monoclinic MoNbSe6W [Cm] by r2SCAN (remark: doubtful: it includes the strain energy of another functional's geometry) → mixing enthalpy with respect to Cm NbMo2Se6 and Cm NbW2Se6 -1.036 meV per atom